Simulation summary

GeSb₂Se₂Te₂, 2D form by DFT-LDA (remark: doubtful) → IP 6.0 eV
phenacite-type germanium nitride by PBE0@PBE → computed minimum direct band gap 4.338 eV
Ge2SeS (P4/mmm) by PET-OMat-S (machine-learned potential) → mean atomic volume 22 Å3/atom
tetragonal Ni₂ZnO₄ (I4₁/a, #88) by r2SCAN meta-GGA → largest on-site spin moment 0.930 μ_B
rhombohedral Al₂YLuO₆ (R32, #155) by DFT (PBE) → conduction-band effective mass 0.50 mₑ
tetragonal TiZrS₄ (P4/nbm, #125) by B3LYP → computed minimum direct band gap 1.599 eV
K2Hf2O5 (Pnna), -1.5% biaxial strain in the (001) plane by PET-MAD-S 1.6 (machine-learned potential) → mean atomic volume 15 Å3/atom
cubic HgCd₃Se₄ (P-43m, #215) by DFT (PBEsol) → K0 53 GPa
rhombohedral Al₄CoRhW₂ (R-3m, #166), P = 12 GPa by DFT (PBE) → DOS near EF (about ±0.2 eV) 1.129 states/eV per atom, electron spin polarization in an energy window around EF -52.92 %, largest on-site spin moment 0.874 μ_B
orthorhombic SnCuAg₂ (Pmm2, #25), (010) in-plane biaxial strain of +2% by PET-OMAD-S (machine-learned potential) → E_strain 4.941 meV atom⁻¹, mean biaxial stress (tension positive) 2.318 GPa
rhombohedral Rh₂W₂C (R-3m, #166) by DFT (PBEsol) → length of lattice vector a 2.843 Å, unit cell dimension c 27.52 Å, volumetric mass density 15.14 g/cm³, mean nearest-neighbour distance 2.341 Å, minimum distance from C to its nearest neighbors 2.125 Å, d_max from C to its first coordination shell 2.125 Å
rhombohedral aluminum selenide (R3, #146), (0001) in-plane biaxial strain of +2.25% by WC → computed band gap 0.7 eV; vs experiment: unstrained Al2Se3 (α): band gap 3.1 eV
KLaSn2O6 (Amm2), -1% biaxial strain in the (010) plane by DFT (PBEsol) (remark: doubtful) → hole effective mass mh* harmonically averaged over directions 1.905 mₑ
Li4Ag2CoO4 (P42/nmc) by r2SCAN meta-GGA → largest on-site spin moment 2.600 μ_B
tetragonal SnTiCa₂O₆ (P4/mmm, #123) by DFT (PBE) → computed band gap 1.8 eV
cubic AlScLa₂O₆ (Fm-3m, #225) by LAK (remark: doubtful) → hole effective mass mh* harmonically averaged over directions 1.045 mₑ
trigonal GaInSc₂O₆ (P-3m1, #164), [0001] axis strained by +1.5%, remaining dimensions unchanged by DFT (PBE) (remark: without LO-TO splitting) → ω_max(Γ) 623 1/cm
tetragonal Co₂SrGe₂ (I4/mmm, #139) by PET-OMat-S (machine-learned potential) → mean atomic volume 18 Å3/atom
monoclinic SnGeO₄ (P2/c, #13), (001) in-plane biaxial strain of +2% by DFT (PBE) → mean atomic volume 11 Å3/atom
tetragonal Au₂Mn (I4/mmm, #139), P = 15 GPa by DFT (PBE) (remark: without LO-TO splitting) → ω_max(Γ) 215 1/cm
orthorhombic Zn₆S₃SeTe₂ (Pmm2, #25) by Stillinger-Weber (force field) → min. optical phonon freq. at Γ (imag. as negative) 43.31 1/cm
hexagonal MoWN₂ (P-6m2, #187), sheared by +1.2% between the [1-100] and [0001] axes by PET-OMAD-S (machine-learned potential) → E_strain 1.394 meV atom⁻¹, shear stress 3.638 GPa
rhombohedral RuTiO₃ (R3c, #161), +2% uniaxial deformation along [0001] by r2SCAN meta-GGA → mean atomic volume 10 Å3/atom
monoclinic CuAg₃Co₂ (P2/m, #10) by r2SCAN meta-GGA → DOS near EF (about ±0.2 eV) 0.685 states/eV per atom, electron spin polarization in an energy window around EF -61.00 %, largest on-site spin moment 1.965 μ_B